{"compound": "orthorhombic TbSbTe", "space_group": "#62", "method": "r²SCAN", "remark": "4f moments left out", "net magnetization [μB/atom]": 0.0}
{"compound": "NiTiTeO6", "space_group": "P42nm", "system": "(110) surface", "method": "r²SCAN", "E_vac − E_VBM [eV]": 7.1}
{"compound": "cubic BaTaO3", "space_group": "#221", "system": "(110) slab", "method": "r2SCAN+rVV10", "E_vac − E_F [eV]": 3.3}
{"compound": "monoclinic Ni4GaGe3", "space_group": "#8", "method": "r²SCAN", "volume per atom [Å3/atom]": 13}
{"compound": "rock-salt VN", "system": "(100) slab", "method": "r²SCAN", "E_vac − E_F [eV]": 3.7, "expt.": "VN (Fm-3m): work function 3.56 eV"}
{"compound": "orthorhombic Ra5Ga6O14", "space_group": "#36", "method": "HSE", "calculated smallest direct gap [eV]": 4.15, "calculated SOC-corrected band gap [eV]": 3.94, "crystal density [g/cc]": 6.90, "signed distance to the hull of all other phases (positive above) [meV per atom]": 66}
{"compound": "hexagonal TbPt2In", "space_group": "#194", "method": "r²SCAN", "remark": "4f moments left out", "net magnetization [μB/atom]": 0.0}
{"compound": "pyrochlore Lu2V2O7", "system": "(331) slab", "method": "r2SCAN+U", "remark": "may be polar", "surface energy σ [J/m²]": 1.2}
{"compound": "orthorhombic Sr2Ga2O5", "space_group": "#61", "system": "native Ga interstitial", "method": "the study of a defect (r2SCAN, against HSE06's band edges)", "defect formation energy for a midgap Fermi level, minimized over the allowed atomic chemical potentials [eV]": 0.97, "ΔE_f of the interstitial (E_F at mid-gap, μ of the pure element) [eV]": 0.92}
{"compound": "tetragonal Hf2GeAs3", "space_group": "#115", "system": "(001) slab", "method": "RPBE", "energy of nitrogen adsorption with the revised Perdew–Burke–Ernzerhof (RPBE) functional [eV]": 0.61}
{"compound": "cubic Rh34CS30", "space_group": "#221", "system": "treated as non-magnetic", "method": "r²SCAN", "calculated bandgap energy [eV]": 0.0}
{"compound": "monoclinic BiSe2", "space_group": "#12", "method": "r2SCAN+rVV10", "energy of exfoliation [meV/Å²]": 24.4, "exfoliation energy excluding the vdW contribution [meV/Å²]": 9.8}
{"compound": "tetragonal Cs3IO5", "space_group": "#129", "system": "(001) slab", "method": "r²SCAN", "surface energy σ [J/m²]": 0.3}
{"compound": "orthorhombic RbMoO2(AsO4)", "space_group": "#70", "method": "HSE", "calculated smallest direct gap [eV]": 4.28, "calculated SOC-corrected band gap [eV]": 4.28, "crystal density [g/cc]": 3.97, "signed distance to the hull of all other phases (positive above) [meV per atom]": 2}
{"compound": "Pb2ZrSe4", "space_group": "Pbam", "method": "r2SCAN+rVV10", "volume per atom [Å3/atom]": 28}
{"compound": "hexagonal Mg2Sn3O8", "space_group": "#186", "method": "the study of doping limits (r2SCAN, against HSE06's band edges)", "depth of the n-type pinning level below the bottom of the conduction band [eV]": -0.27, "p-type Fermi level limit above E_v [eV]": 2.08}
{"compound": "TiGeO4", "space_group": "P-421m", "method": "r2SCAN+rVV10", "hydrogenic acceptor binding energy [meV]": 7.7, "a_B* of a hydrogen-like acceptor [Å]": 13.6, "shallow-donor binding energy in the hydrogenic effective-mass approximation [meV]": 6.9, "donor Bohr radius [Å]": 14.6, "ε_static (point-charge screening)": 71.7}
{"compound": "monoclinic VNi4Ge", "space_group": "#12", "system": "(13-1) slab, slab: large", "method": "r²SCAN", "S adsorption energy (r2SCAN) [eV]": -2.44}
{"compound": "SrPdCd4", "space_group": "Cmcm", "method": "r²SCAN", "rigidity modulus [GPa]": 16, "Young's modulus of elasticity [GPa]": 42}
{"compound": "Y2S3", "space_group": "R-3m", "method": "HSE", "calculated smallest direct gap [eV]": 3.63, "expt.": "Y2S3 (monoclinic, P21/m): band gap 2.58 eV"}
{"compound": "Cd2NiTeO6", "space_group": "P21/c", "method": "r2SCAN+U", "rigidity modulus [GPa]": 68, "Young's modulus of elasticity [GPa]": 180}
{"compound": "monoclinic Zn3In2F8", "space_group": "#12", "method": "r2SCAN+rVV10", "crystal density [g/cc]": 4.48, "signed distance to the hull of all other phases (positive above) [meV per atom]": 62, "crystal binding energy relative to isolated atoms [eV atom⁻¹]": 3.68}
{"compound": "orthorhombic TiCuSi", "space_group": "#62", "system": "(210) slab", "method": "r²SCAN", "E_vac − E_F [eV]": 4.6}
{"compound": "monoclinic Ag4BiIn3(SeO4)8", "space_group": "#12", "system": "(10-1) slab", "method": "r²SCAN", "surface energy σ [J/m²]": 0.3}
{"compound": "stannite Cu2CdSnSe4", "space_group": "#121", "method": "GGA-PBEsol", "rigidity modulus [GPa]": 22, "Young's modulus of elasticity [GPa]": 58}
{"compound": "tetragonal Co4InGe6", "space_group": "#121", "system": "(100) slab, treated as non-magnetic", "method": "r²SCAN", "E_vac − E_F [eV]": 4.5}
{"compound": "Ba2Nb5O9", "space_group": "P4/mmm", "method": "r²SCAN", "rigidity modulus [GPa]": 116, "Young's modulus of elasticity [GPa]": 290}
{"compound": "Zr4C3O", "space_group": "Cmmm", "method": "r²SCAN", "weighted surface energy of the Wulff shape [J/m²]": 1.64, "particle flatness (Wulff model)": 1, "Wulff shape elongation": 1.02, "equilibrium morphology sphericity": 0.81, "formation energy of a 5-nanometer particle [eV atom⁻¹]": -1.333}
{"compound": "CsCaCo4P4", "space_group": "P4/mmm", "system": "no spin", "method": "r²SCAN", "volume per atom [Å3/atom]": 17}
{"compound": "cubic PrPt4In", "space_group": "#216", "method": "r²SCAN", "remark": "4f moments left out", "net magnetization [μB/atom]": 0.0}
{"compound": "anti-Ruddlesden-Popper Sr4P2O", "space_group": "#139", "method": "r2SCAN+rVV10", "volume per atom [Å3/atom]": 26}
{"compound": "hexagonal GaTi4N3", "space_group": "#194", "system": "(10-10) slab", "method": "RPBE", "energy of nitrogen adsorption with the revised Perdew–Burke–Ernzerhof (RPBE) functional [eV]": -1.18}